At the LDA level, a substitutional Pb impurity at the Ge site (next to 4 Si) in SiGe (P3̄m1) (1 in 16) shows a substitution energy of 1.41 eV.
According to MACE-MPA-0 (machine-learned potential), a neutral Ni vacancy (14-fold site) in Th2Ni17 (P63/mmc) (38-atom cell, Th-rich) has a defect formation energy of 0.78 eV.
At the GGA-PBE level, a substitutional Mo impurity at the Zr site (site 2 of 2) in HfZr₂TiN₄ (P2/m) (1 in 8) (remark: doubtful: it includes the strain energy of another functional's geometry) shows a substitution energy of 2.85 eV.
According to GGA-PBE, the WC-type MoN(112̄0) surface (P6̄m2) (8.6 Å film) has a surface energy of 1.85 J/m².
According to GGA-PBEsol, KNa₂TaNb₂O₉ (Pm) has a mean electron mass of 0.43 electron masses.
According to HSEsol, MgGe₅O₆ (Pmm2) has a theoretical band gap of 1.20 eV.
At the GGA-PBE level, zinc-blende GaBi (F4̄3m) shows a density of states within about 0.2 eV of the Fermi level of 0.092 states/eV per atom.
According to r²SCAN, the Hf₂GeSi₃(100) surface (C2) (4.4 Å film) has a density of states within about 0.2 eV of the Fermi level of 0.500 states/eV per atom.
At the GGA-PBE level, HfZrSi₂O₈ (I4̄) shows a lattice constant a of 4.759 Å and a lattice constant c of 10.57 Å.
At the r2SCAN+D3(BJ)-ATM level, ZrPI (P3m1) shows a static permittivity of 17.3.
At the MACE-MPA-0 (machine-learned potential) level, the ε-FeSi(001) surface (P2₁3) (6.7 Å film) shows a surface energy of 2.13 J/m².
At the EAM (force field) level, the NiAl₃(010) surface (C2/m) (4.2 Å film) shows a surface energy of 1.32 J/m².
At the GGA-PBEsol level, a (010) film of CoFe (about 8 Å thick ({110} on the underlying cubic axes), with Al for the outermost Fe) shows a work function of 4.77 eV.
According to GGA-PBE, InAlS3 (R3c) has a theoretical band gap of 1.66 eV.
According to TPSS, Mn₃Ir₂Al₃ (P6̄m2) (remark: doubtful: the average over energy may be far from the value at the Fermi level itself, and can even change the other way) has a spin polarisation near the Fermi level of -0.35 %.
According to GGA-PBE, GaAl₂PAs₂ (I4̄m2) has an energy of formation of -0.48 eV per atom.
At the PET-OMat-S (machine-learned potential) level, the (010) surface of Ni2Ge (Pnma) (5.7 Å film) shows a surface energy of 1.56 J/m².
At the r²SCAN level, a neutral W monovacancy in TaWS₄ (P6̄m2) (24-atom cell) shows a density of states within about 0.4 eV of the Fermi level of 0.607 states/eV per atom.
According to r²SCAN, substitutional Si in fcc Al (1 in 27) (remark: doubtful: the k-mesh, or the interpolation on it, may be too coarse) has a density of states within about 0.4 eV of the Fermi level of 0.409 states/eV per atom.
At the rev-vdW-DF2 level, an atomically thin sheet of MoReS₃Se (Pm) (2 layers) (remark: doubtful) shows a work function of 4.40 eV.
According to GGA-PBEsol, chlorargyrite (AgCl) has a theoretical band gap of 0.74 eV. In experiments on it, the band gap is 3.3 eV (approximate).
At the GGA-PBE level, Na substituting for Hf in HfZrN2 (P4/mmm) (1 in 8) shows a lattice constant a of 3.230 Å, a lattice constant c of 4.570 Å, a mean distance from the doped site to its 6 nearest neighbours of 2.351 Å and a change in volume per atom of 0.218 %.
At the GGA-PBEsol level, a neutral F interstitial in rutile MgF2 (P42/mnm) (24-atom cell) shows a net spin moment of the cell of 1 μB and a largest spin moment on one atom of 0.428 μB.
At the mBJ level, In₃AlO₆ (R3) shows a mean electron mass of 0.31 electron masses.